First-principles data

[transition-state theory on optB88-vdW//r2SCAN+rVV10] bare Cu(111), reaction HfCp(NMe2)3 → Hf(C5H5)(NMe2)2* + NMe2* (HfCp(NMe2)3 = (cyclopentadienyl)tris(dimethylamido)hafnium) at a full inhibitor layer of 2,2,6,6-tetramethyl-3,5-heptanedione (enol) (bound by Hthd → C11H19O2* + ½ H2; 1.3 per nm²), 1.48 nm² cell, gas at 10 Pa (remark: not checked against measurements; an unconfirmed saddle; the inhibitors move aside, over an unknown barrier; the product can fall back, so it assumes a further step that takes 1 s; with estimated vibrations): log10 of the site-normalized net reaction rate in s⁻¹ at 150 °C, with competing channels neglected = -28.8, log10 of the site-normalized net reaction rate in s⁻¹ at 250 °C, with competing channels neglected = -26.6, log10 of the site-normalized net reaction rate in s⁻¹ at 350 °C, with competing channels neglected = -25.0
[r2SCAN+rVV10] Cu2O(100) surface bearing 5.6 bridging OH groups per nm², representing the native oxide of copper, reaction C4H9S* + H2 → BuSH + H* at a full inhibitor layer of butanethiol (bound by BuSH + OH* → C4H9S* + H2O; 5.6 per nm²), 1.43 nm² cell (remark: this method missed its lab check on layers' densities and losses): final-state energy with products adsorbed, relative to reactants at infinite separation = 1.14 eV, ΔE, separated reactants → separated products = 1.47 eV, desorption energy E_des of the gas-phase product = 0.32 eV
[transition-state theory with Eckart tunneling on ωB97M-V//ωB97X-D3(BJ)] bimolecular gas-phase abstraction step CH3 + SiF4 → CH3F + SiF3: log10 P_rxn (per collision, T = 100 °C, high-pressure limit) = -40.9, log10 P_rxn (per collision, T = 200 °C, high-pressure limit) = -32.9, log10 P_rxn (per collision, T = 300 °C, high-pressure limit) = -27.7, log10 P_rxn (per collision, T = 400 °C, high-pressure limit) = -24.0
[TASK] a Si vacancy near the interface of SiO2 on Si(110), 1.0 Å into the Si from interface 1, at a site bonded to 1 O + 3 Si (remark: one site in one model; one charge is only metastable; includes a wider rearrangement of the stack; not converged with the cell's size; the same calculation in HSE06 missed its lab check): ε(+2/+1) − E_VBM, Si = -0.27 eV